First-principles data

When Re_5 adsorbed on pristine CoSi2(111) with an outermost Si-Co-Si trilayer (unreacted with the surface) is calculated with r2SCAN+rVV10 (remark: this method missed its lab check; rests on an intact structure that is metastable against reacting with the surface; the flat form isn't level), the energy of the non-flat (heaped or upright) geometry referenced to the flat-lying geometry is 0.57 eV. When an O vacancy near the interface of SiO2 on Si3N4 (model 2) (0.6 Å into the amorphous SiO2 from interface 1, at a site bonded to 2 Si, Fermi level at the VBM of amorphous Si3N4, against O2 molecules) is calculated with HISS (remark: one site in one model; not checked against measurements), the ΔHf (q = +2) is 3.66 eV, the ΔHf (q = +1) is 4.86 eV, the ΔHf (q = 0) is 6.01 eV, the ΔHf (q = -1) is 9.99 eV and the ΔHf (q = -2) is 15.38 eV. When a complex of Al on the Si site and the H interstitial in 4H-silicon carbide (on the quasi-cubic site of Si, net spin 1 μB at charge -1 and 0 μB at charge -2) is calculated with hybrid DFT (HSE06) (remark: one charge is never the lowest (negative U); the pair isn't bound at some charges), the (-1/-2) defect level above the top of the valence band is 1.64 eV and the (-1/-2) defect level below the bottom of the conduction band is 1.50 eV. We ran hybrid DFT (HSE06) on a complex of Ca on the Ga site and Mg on the Ga site in wurtzite gallium nitride [P63mc] (charge 0, spin 1, about C1 symmetry, nucleus: Ga with 4 N at 1.93 to 1.94 Å, 1.93 Å from the atom with the most spin) and found that its ⁶⁹Ga quadrupole coupling constant is 13.0 MHz, its EFG asymmetry parameter η is 0.51, its ∫(ρ↑ − ρ↓) dV over the atom's Voronoi cell is -0.007 electrons, its s contribution to the site's PAW-sphere spin magnetisation is -0.006 electrons, its site-projected net spin of p character (PAW sphere) is -0.013 electrons and its atomic d spin population ρd (PAW sphere) is 0.009 electrons. We ran DFT (PBEsol) on Ru segregant at the Ta-terminated Mo(110)/WC-type TaN(0001) coincidence interface (one solute atom per 1.05 nm², matched at 15:14 surface cells, rotated by 0.4°, TaN strained by 1.4% and -0.7%) (remark: the same calculation in r2SCAN missed its lab check; an idealized interface, with no sites tried inside the TaN) and found that its change in ideal work of separation per segregant atom, Rice-Wang thermodynamic model, segregant on the Mo fracture surface (negative if embrittling) is 0.02 eV. We ran hybrid DFT (HSE06) on a complex of Mg on the Al site and Y on the Al site in 2H-aluminum nitride (charge 0, spin 1/2, about Cs symmetry, nucleus: N with 2 Al at 1.87 to 1.88 Å, 1 Mg at 2.12 Å and 1 Y at 2.17 Å, with the most spin) and found that its isotropic part of the nitrogen-14 hyperfine tensor is 23.1 MHz, its nitrogen-14 anisotropic hyperfine parameter (A∥ − a)/2 is 33.6 MHz, its ¹⁴N NQCC is 5.28 MHz, its EFG asymmetry parameter η is 0.19, its ∫(ρ↑ − ρ↓) dV over the atom's Voronoi cell is 0.714 electrons and its s contribution to the site's PAW-sphere spin magnetisation is 0.017 electrons. When gallium interstitial in amorphous TaC (relaxed from the largest voids, mean over sites) is calculated with DFT (r2SCAN) (remark: a learned potential made the glass), the Bader charge of Ga at the transition state of the easiest hop is 0.43 e, the volume enclosed by the zero-flux surfaces around Ga at the lowest-barrier hop's saddle point is 14.1 Å³, the local magnetic moment of Ga at the transition state of the lowest-barrier jump is 0 μ_B and the nearest-neighbor distance of Ga at the saddle point of the lowest-barrier hop is 2.05 Å. When a Ge dangling bond (backed by three Ge) near the interface of SiO2 on Ge(001) (1.1 Å into the Ge from interface 2, total charge 0, reaction: Ge• + H2O → Ge-OH + H) is calculated with DFT (r2SCAN) (remark: one path at one site in one model; the released atom ends up bonded, not free; not checked against measurements), the energy change from the isolated neutral dangling bond and gaseous H2O to the initial state is -0.46 eV and the relative energy of the final state (zero: separated neutral dangling bond and H2O gas molecule) is 0.60 eV.